Computed values

1. cubic ScMn5 intermetallic (space group No. 216): r2SCAN-L (remark: not the ground state; doubtful) formation energy from the elements 0.23 eV atom⁻¹
2. cubic beryllium mercury telluride BeHg3Te4 (space group No. 215): r2SCAN formation energy from the elements -0.24 eV atom⁻¹
3. ZrPtPd2 (space group P4/mmm): r2SCAN formation energy from the elements -0.95 eV atom⁻¹
4. monoclinic Al4N2PAs (space group No. 8): LDA (remark: doubtful: it includes the strain energy of another functional's geometry) formation energy from the elements -0.82 eV atom⁻¹
5. tetragonal cesium rubidium gold hydride CsRbAu2H6 (space group No. 119): SevenNet-0 (machine-learned potential) formation energy from the elements -0.10 eV atom⁻¹
6. tetragonal BaAgGa intermetallic (space group No. 129): SOGGA formation energy from the elements -0.29 eV atom⁻¹
7. tetragonal zirconium nickel boride ZrNi2B2 (space group No. 139): PBEsol formation energy from the elements -0.70 eV atom⁻¹
8. beta-divanadium nitride (space group No. 162): optB88-vdW (remark: doubtful: it includes the strain energy of another functional's geometry) formation energy from the elements -1.08 eV atom⁻¹ [observed: formation enthalpy = -264.5 kJ/mol (298 K)]
9. L10 VPt: r2SCAN+SOC formation energy from the elements -0.61 eV atom⁻¹
10. monoclinic Ga3BN2P2 (space group No. 6): HSE06 (remark: doubtful: it includes the strain energy of another functional's geometry) formation energy from the elements -0.33 eV atom⁻¹
11. Y2ZrInO (space group P4/mmm): HSE06 (remark: doubtful: it includes the strain energy of another functional's geometry) formation energy from the elements -1.36 eV atom⁻¹
12. cubic TiMo3CN3 (space group No. 221): PBEsol formation energy from the elements -0.59 eV atom⁻¹
13. hexagonal Nb4SnC2P (space group No. 187): optB88-vdW formation energy from the elements -0.69 eV atom⁻¹
14. rhombohedral lead scandium niobate (space group No. 148): PBEsol formation energy from the elements -2.36 eV atom⁻¹
15. rhombohedral cadmium zinc sulfide Cd2Zn5S7 (space group No. 160): PBEsol formation energy from the elements -0.75 eV atom⁻¹
16. L12 CrCo3 (space group No. 221): PBEsol formation energy from the elements 0.01 eV atom⁻¹